Computed values

Task: estimate the RPBE result for the TiTa6WP8(001) surface (space group Cmm2, no. 35) (remark: on the TiW side of (001), next to Ti and W).
Answer: RPBE energy barrier for N2 dissociation from the molecularly adsorbed state 1.21 eV, RPBE transition-state energy for N2 dissociation -0.34 eV and RPBE dissociative adsorption energy of N2 (adjacent fragments) -1.99 eV

Task: estimate the RPBE result for the La2Ni2Al(011) surface (space group Immm, no. 71) (remark: on (011), nearest to Al and Ni).
Answer: RPBE energy barrier for N2 dissociation from the molecularly adsorbed state 0.32 eV and RPBE dissociative adsorption energy of N2 (adjacent fragments) -1.96 eV

Task: estimate the RPBE result for the ScTi2Ru4Bi(110) surface (space group I4/mmm, no. 139) (remark: on the TiRu side of (110), next to Ru and Ti).
Answer: RPBE energy barrier for N2 dissociation from the molecularly adsorbed state 0.81 eV, RPBE transition-state energy for N2 dissociation -0.21 eV and RPBE dissociative adsorption energy of N2 (adjacent fragments) -1.65 eV

Task: estimate the RPBE result for the CaGdTl2(001) surface (space group Amm2, no. 38) (remark: on the Gd side of (001), next to Gd and Tl).
Answer: RPBE energy barrier for N2 dissociation from the molecularly adsorbed state 2.05 eV, RPBE energy barrier for dissociative chemisorption of N2(g) 0.32 eV and RPBE transition-state energy for N2 dissociation 0.32 eV